Tl2MnGeSe4 (I-42m, tetragonal) / r2SCAN+rVV10 / principal EFG component Vzz at the Tl site: -5.40 ×10²¹ V/m² / Tl-site field-gradient asymmetry parameter: 0.10 / principal EFG component Vzz at the Mn site: -2.73 ×10²¹ V/m² / Mn-site field-gradient asymmetry parameter: 0.00 / Mn NQCC (absolute value): 21.8 MHz / highest Mn NQR frequency: 6.53 MHz
YPd5Ga7 (Imm2, orthorhombic) / r2SCAN meta-GGA / principal EFG component Vzz at the Y site: -3.41 ×10²¹ V/m² / Y-site field-gradient asymmetry parameter: 0.89
Ni8P (I4/mmm, tetragonal) / r2SCAN meta-GGA / principal EFG component Vzz at the P site: -0.02 ×10²¹ V/m²
Ti5NbPt2 (P-4m2) / r2SCAN meta-GGA / principal EFG component Vzz at the Nb site: 16.8 ×10²¹ V/m² / Nb-site field-gradient asymmetry parameter: 0.00 / Nb NQCC (absolute value): 130 MHz / highest Nb NQR frequency: 21.7 MHz
Zn3In (Cmcm) / r2SCAN meta-GGA / principal EFG component Vzz at the In site: -4.28 ×10²¹ V/m² / In-site field-gradient asymmetry parameter: 0.43 / In NQCC (absolute value): 79.9 MHz / highest In NQR frequency: 13.1 MHz
Ca6Si2ON (Fm-3m, cubic) / r2SCAN meta-GGA / principal EFG component Vzz at the N site: 0.00 ×10²¹ V/m²
MnSeS (C2/m, monoclinic) / r2SCAN+rVV10 / principal EFG component Vzz at the Se site: 1.97 ×10²¹ V/m² / Se-site field-gradient asymmetry parameter: 0.81 / principal EFG component Vzz at the S site: -2.91 ×10²¹ V/m² / S-site field-gradient asymmetry parameter: 0.01 / S NQCC (absolute value): 4.89 MHz / highest S NQR frequency: 2.44 MHz
HfInBi2 (R-3m, rhombohedral) / r2SCAN+rVV10 / principal EFG component Vzz at the Hf site: 6.36 ×10²¹ V/m² / Hf-site field-gradient asymmetry parameter: 0.00 / Hf NQCC (absolute value): 519 MHz / highest Hf NQR frequency: 111 MHz / principal EFG component Vzz at the In site: 11.2 ×10²¹ V/m² / In-site field-gradient asymmetry parameter: 0.00